When Mg₂SnTe₃ [P3̄m1, #164] is calculated with MACE-MPA-0 (machine-learned potential), the ΔE_f is -0.64 eV atom⁻¹.
When Cu₇Ni₂ [Immm, #71] is calculated with MACE-MPA-0 (machine-learned potential), the ΔE_f is 0.01 eV atom⁻¹.
When Se₃Ti₂ [R3̄m, #166] is calculated with HSE (remark: doubtful: it includes the strain energy of another functional's geometry), the ΔE_f is -1.14 eV atom⁻¹.
We ran HSE on NV₂Zr [P4/nmm, #129] and found that its ΔE_f is -0.96 eV atom⁻¹.